DFT results

We ran transition-state theory on ωB97M-V//r2SCAN+rVV10 with a CCSD(T) cluster correction on the etch step (*Si)2(*SiH)Si(OH) + H2O(g) → (*Si)(*SiH)Si(OH)2 + *SiH (H2O breaking the Si-Si back bond) on Si(100)-(2×1), with one OH and one H on each dimer, and every OH on the same side of the row (1.18 nm² cell) (remark: r2SCAN+rVV10 missed its lab check on barriers) and found that its log10 of the pseudo-first-order rate constant in s⁻¹ per free site, from the gas at 1 Torr and 25 °C is -17.3, its log10 of the pseudo-first-order rate constant in s⁻¹ per free site, from the gas at 1 Torr and 250 °C is -9.1, its log10 of the pseudo-first-order rate constant in s⁻¹ per free site, from the gas at 1 Torr and 600 °C is -4.6, its log10 of the rate constant (s⁻¹) from the adsorbed state at 25 °C is -16.1, its log10 of the rate constant (s⁻¹) from the adsorbed state at 250 °C is -3.9 and its log10 of the rate constant (s⁻¹) from the adsorbed state at 600 °C is 2.6.
We ran transition-state theory on ωB97M-V//r2SCAN+rVV10 with a CCSD(T) cluster correction on the reaction O-H* + BCl3 → O-BCl2* + HCl (first ligand exchange) on amorphous SiO₂ with 4.1×10¹⁴ OH/cm² (1.45 nm² cell) (remark: r2SCAN+rVV10 missed its lab check on barriers; one patch of a glass that a learned potential made) and found that its lg(r/s⁻¹) per free surface site, gas → TS, 1 Torr, 300 °C is 4.1, its lg(r/s⁻¹) per free surface site, gas → TS, 1 Torr, 400 °C is 3.6, its log10 of the rate constant in s⁻¹ from the adsorbed state at 100 °C is 7.8, its log10 of the rate constant in s⁻¹ from the adsorbed state at 200 °C is 8.9, its log10 of the rate constant in s⁻¹ from the adsorbed state at 300 °C is 9.6 and its log10 of the rate constant in s⁻¹ from the adsorbed state at 400 °C is 10.1.
When the reaction Si2H6(g) → SiH3* + SiH3* (dissociative adsorption; the two halves go to the two atoms of one dimer) at whichever two nearby dimer atoms give the lowest path (bare Ge and bare Ge) on clean Ge-terminated Si(001)-(2×1) (three Ge layers) (2.36 nm² cell) is calculated with transition-state theory on r2SCAN+rVV10 (remark: this method missed its lab check on barriers), the lg(r/s⁻¹) per free surface site, gas → TS, 1 Torr, 400 °C is -1.8, the lg(r/s⁻¹) per free surface site, gas → TS, 1 Torr, 600 °C is -0.9, the lg(r/s⁻¹) per free surface site, gas → TS, 1 Torr, 800 °C is -0.3, the lg(r/s⁻¹) per free surface site, gas → TS, 1 Torr, 1000 °C is 0.1, the log10 of the rate constant in s⁻¹ from the adsorbed state at 400 °C is 4.9 and the log10 of the rate constant in s⁻¹ from the adsorbed state at 600 °C is 6.6.